amorphous SiO2 with 4.1 OH per nm², reaction O-H* + Ru(tmm)(CO)3 → O-Ru(CO)3(tmm·H)* (Ru(tmm)(CO)3 = tricarbonyl(trimethylenemethane)ruthenium) at a full inhibitor layer of pivalic acid (bound by tBuCOOH + OH* → C5H9O2* + H2O; 2.8 per nm²), 1.45 nm² cell, gas at 10 Pa by transition-state theory on HSE06-D3(BJ)//r2SCAN+rVV10 (remark: not checked against measurements; one patch of a glass that a learned potential made; the slab has a lower form; with estimated vibrations) => log10(k/s⁻¹) from the adsorbed state at 250 °C -11.1